First-principles data

With r2SCAN on r2SCAN+rVV10 geometries, we obtain for F-substituted 2H-WS2 (P63/mmc, 6.25% of the S sublattice, 2.3×10²¹ dopants/cm³) (no SOC, bulk layered, periodic neutral dopants at the undoped r2SCAN+rVV10 lattice constants, m site) (remark: not checked against measurements; another form is close in energy, and other methods may prefer it) a calculated mean energy of the majority-spin impurity band in the gap (above the valence band edge) of 0.24 eV, a calculated bottom of the majority-spin impurity band in the gap (above the valence band edge) of 0.06 eV, a calculated top of the majority-spin impurity band in the gap (above the valence band edge) of 0.37 eV, a filling of the majority-spin impurity band in the gap of 100 %, a share on F of the majority-spin impurity band in the gap of 7 % and a share on F's neighbors of the majority-spin impurity band in the gap of 74 %.